the aqueous equilibrium [Ge(H2O)4]²⁺ + C6H5O7³⁻ ⇌ [Ge(C6H5O7)]⁻ + 4 H2O, ligand, in any protonation state: citrate
functional: ωB97M-V/SMD//B3LYP-D4 with 12 explicit outer waters
remark: this method missed its lab check; the method's mean absolute error on like measurements is 2.5 log units
log10 of the binding constant at 25 °C: 18.2
standard Gibbs energy of reaction at 25 °C: -104.1 kJ/mol

[Sc(C3H2O4)(H2O)4]^+ + C3H2O4^2- = [Sc(C3H2O4)2(H2O)2]^- + 2 H2O (aqueous), ligand, in any protonation state: malonate
functional: r2SCAN-D4/SMD//B3LYP-D4 with 12 explicit outer waters
remark: the same calculation in ωB97M-V/SMD missed its lab check; the method's mean absolute error on like measurements is 2.9 log units
log10 of the binding constant at 25 °C: 4.4

[V(H2O)6]³⁺(aq) + NH2OH(aq) ⇌ [V(NH2OH)(H2O)5]³⁺(aq) + H2O, ligand, in any protonation state: hydroxylamine
functional: ωB97M-V/SMD//B3LYP-D4 with 12 explicit outer waters
remark: this method missed its lab check; the method's mean absolute error on like measurements is 2.5 log units
log10 of the binding constant at 25 °C: 3.7
standard Gibbs energy of reaction at 25 °C: -21.2 kJ/mol

[Ga(H2O)6]³⁺(aq) + C7H5N2⁻(aq) ⇌ [Ga(C7H6N2)(OH)(H2O)4]²⁺(aq) + H2O, ligand, in any protonation state: benzimidazole
functional: ωB97M-V/SMD//B3LYP-D4 with no outer waters
remark: this method missed its lab check; the method's mean absolute error on like measurements is 9.3 log units
log10 of the binding constant at 25 °C: 24.1
standard Gibbs energy of reaction at 25 °C: -137.5 kJ/mol

complexation equilibrium [Pd(H2O)4]²⁺ + I⁻ ⇌ [PdI(H2O)3]⁺ + H2O in water
functional: r2SCAN-D4/SMD//B3LYP-D4 with no outer waters
remark: the same calculation in ωB97M-V/SMD missed its lab check; the method's mean absolute error on like measurements is 10.1 log units
log10 of the binding constant at 25 °C: 16.2

[Mo(H2O)6]³⁺(aq) + C2H3O2⁻(aq) ⇌ [Mo(C2H3O2)(H2O)5]²⁺(aq) + H2O, ligand, in any protonation state: acetate
functional: r2SCAN-D4/SMD//B3LYP-D4 with no outer waters
remark: the same calculation in ωB97M-V/SMD missed its lab check; the method's mean absolute error on like measurements is 10.1 log units
log10 of the binding constant at 25 °C: 15.2

binding of C6H4O2²⁻ to [Sc(H2O)7]³⁺ in water to give [Sc(C6H4O2)(H2O)4]⁺ and 3 H2O, ligand, in any protonation state: catecholate
functional: r2SCAN-D4/SMD//B3LYP-D4 with no outer waters
remark: the same calculation in ωB97M-V/SMD missed its lab check; the method's mean absolute error on like measurements is 10.1 log units
log10 of the binding constant at 25 °C: 38.4

aqueous-phase ligand exchange [Co(C5H7O2)(H2O)4]⁺ + C5H7O2⁻ → [Co(C5H7O2)2(H2O)2] + 2 H2O, ligand, in any protonation state: acetylacetonate
functional: ωB97M-V/SMD//B3LYP-D4 with no outer waters
remark: this method missed its lab check; the method's mean absolute error on like measurements is 9.3 log units
log10 of the binding constant at 25 °C: 12.6
standard Gibbs energy of reaction at 25 °C: -71.9 kJ/mol

the aqueous equilibrium [La(H2O)9]³⁺ + C2H4O7P2⁴⁻ ⇌ [La(C2H4O7P2)(H2O)5]⁻ + 4 H2O, ligand, in any protonation state: 1-hydroxyethane-1,1-diphosphonate
functional: ωB97M-V/SMD//B3LYP-D4 with 12 explicit outer waters
remark: this method missed its lab check; the method's mean absolute error on like measurements is 2.5 log units
log10 of the binding constant at 25 °C: 15.3
standard Gibbs energy of reaction at 25 °C: -87.2 kJ/mol

formation of [Cr(H3SiO4)2(H2O)4]⁺ from [Cr(H3SiO4)(H2O)5]²⁺ and H3SiO4⁻ with release of H2O in aqueous solution, ligand, in any protonation state: silicate
functional: r2SCAN-D4/SMD//B3LYP-D4 with 12 explicit outer waters
remark: the same calculation in ωB97M-V/SMD missed its lab check; the method's mean absolute error on like measurements is 2.9 log units
log10 of the binding constant at 25 °C: 5.1

[Ga(H2O)6]³⁺(aq) + C6H15NO3(aq) ⇌ [Ga(C6H15NO3)(H2O)5]³⁺(aq) + H2O, ligand, in any protonation state: triethanolamine
functional: r2SCAN-D4/SMD//B3LYP-D4 with no outer waters
remark: the same calculation in ωB97M-V/SMD missed its lab check; the method's mean absolute error on like measurements is 10.1 log units
log10 of the binding constant at 25 °C: 13.7

the aqueous equilibrium [Ce(H2O)8]³⁺ + C7H4O3²⁻ ⇌ [Ce(C7H4O3)(H2O)6]⁺ + 2 H2O, ligand, in any protonation state: salicylate
functional: LC-ωPBE-D3(BJ)/SMD//B3LYP-D4 with no outer waters
remark: the same calculation in ωB97M-V/SMD missed its lab check; the method's mean absolute error on like measurements is 10.4 log units
log10 of the binding constant at 25 °C: 19.7

substitution of C3H4N2 for H2O in aqueous [Pd(C3H4N2)(H2O)3]²⁺ to form [Pd(C3H4N2)2(H2O)2]²⁺, ligand, in any protonation state: imidazole
functional: ωB97M-V/SMD//B3LYP-D4 with no outer waters
remark: this method missed its lab check; the method's mean absolute error on like measurements is 9.3 log units
log10 of the binding constant at 25 °C: 12.6
standard Gibbs energy of reaction at 25 °C: -71.7 kJ/mol

the aqueous equilibrium [Sn(C3H4N2)(H2O)3]²⁺ + C3H4N2 ⇌ [Sn(C3H4N2)2(H2O)2]²⁺ + H2O, ligand, in any protonation state: imidazole
functional: ωB97M-V/SMD//B3LYP-D4 with no outer waters
remark: this method missed its lab check; the method's mean absolute error on like measurements is 9.3 log units
log10 of the binding constant at 25 °C: 3.4
standard Gibbs energy of reaction at 25 °C: -19.3 kJ/mol

[Zn(C2H8N2)2(H2O)2]²⁺ + C2H8N2 = [Zn(C2H8N2)3]²⁺ + 2 H2O (aqueous), ligand, in any protonation state: ethylenediamine
functional: ωB97M-V/SMD//B3LYP-D4 with no outer waters
remark: this method missed its lab check; the method's mean absolute error on like measurements is 9.3 log units
log10 of the binding constant at 25 °C: 7.7
standard Gibbs energy of reaction at 25 °C: -43.9 kJ/mol

complexation reaction [Ag(C3H4N2)(OH)] + C3H3N2⁻ → [Ag(C3H3N2)2]⁻ + H2O in water, ligand, in any protonation state: imidazole
functional: LC-ωPBE-D3(BJ)/SMD//B3LYP-D4 with no outer waters
remark: the same calculation in ωB97M-V/SMD missed its lab check; the method's mean absolute error on like measurements is 10.4 log units
log10 of the binding constant at 25 °C: 8.6

[RhCl2(H2O)4]+ + Cl- = [RhCl3(H2O)3] + H2O (aqueous)
functional: ωB97M-V/SMD//B3LYP-D4 with 12 explicit outer waters
remark: this method missed its lab check; the method's mean absolute error on like measurements is 2.5 log units
log10 of the binding constant at 25 °C: 1.7
standard Gibbs energy of reaction at 25 °C: -9.5 kJ/mol

reaction [Mn(C2O4)(H2O)4] + C2O4²⁻ ⇌ [Mn(C2O4)2(H2O)2]²⁻ + 2 H2O in aqueous solution, ligand, in any protonation state: oxalate
functional: ωB97M-V/SMD//B3LYP-D4 with no outer waters
remark: this method missed its lab check; the method's mean absolute error on like measurements is 9.3 log units
log10 of the binding constant at 25 °C: 8.7
standard Gibbs energy of reaction at 25 °C: -49.7 kJ/mol

[Ir(H2O)6]³⁺(aq) + C2H3O2⁻(aq) ⇌ [Ir(C2H3O2)(H2O)5]²⁺(aq) + H2O, ligand, in any protonation state: acetate
functional: PBE0-D3(BJ)/SMD//B3LYP-D4 with no outer waters
remark: the same calculation in ωB97M-V/SMD missed its lab check; the method's mean absolute error on like measurements is 10.0 log units
log10 of the binding constant at 25 °C: 18.0

aqueous equilibrium [Cu(CN)2(H2O)]⁻ + CN⁻ ⇌ [Cu(CN)3]²⁻ + H2O, ligand, in any protonation state: cyanide
functional: ωB97M-V/SMD//B3LYP-D4 with no outer waters
remark: this method missed its lab check; the method's mean absolute error on like measurements is 9.3 log units
log10 of the binding constant at 25 °C: 6.6
standard Gibbs energy of reaction at 25 °C: -37.4 kJ/mol

[Ce(H2O)8]³⁺(aq) + C5HF6O2⁻(aq) ⇌ [Ce(C5HF6O2)(H2O)6]²⁺(aq) + 2 H2O, ligand, in any protonation state: hexafluoroacetylacetonate
functional: r2SCAN-D4/SMD//B3LYP-D4 with 12 explicit outer waters
remark: the same calculation in ωB97M-V/SMD missed its lab check; the method's mean absolute error on like measurements is 2.9 log units; Ce's f orbital was held fixed, which can move it by several kJ/mol
log10 of the binding constant at 25 °C: 7.8

the aqueous equilibrium [Sc(H2PO4)(H2O)5]²⁺ + H2PO4⁻ ⇌ [Sc(H2PO4)2(H2O)4]⁺ + H2O, ligand, in any protonation state: phosphate
functional: PBE0-D3(BJ)/SMD//B3LYP-D4 with no outer waters
remark: the same calculation in ωB97M-V/SMD missed its lab check; the method's mean absolute error on like measurements is 10.0 log units
log10 of the binding constant at 25 °C: 10.7

substitution of C3H4N2 for H2O in aqueous [Ru(C3H4N2)(H2O)5]²⁺ to form [Ru(C3H4N2)2(H2O)4]²⁺, ligand, in any protonation state: pyrazole
functional: ωB97M-V/SMD//B3LYP-D4 with 12 explicit outer waters
remark: this method missed its lab check; the method's mean absolute error on like measurements is 2.5 log units
log10 of the binding constant at 25 °C: 8.0
standard Gibbs energy of reaction at 25 °C: -45.7 kJ/mol

[Ti(H2O)6]³⁺(aq) + C5H7O2⁻(aq) ⇌ [Ti(C5H7O2)(H2O)4]²⁺(aq) + 2 H2O, ligand, in any protonation state: acetylacetonate
functional: ωB97M-V/SMD//B3LYP-D4 with no outer waters
remark: this method missed its lab check; the method's mean absolute error on like measurements is 9.3 log units
log10 of the binding constant at 25 °C: 25.3
standard Gibbs energy of reaction at 25 °C: -144.3 kJ/mol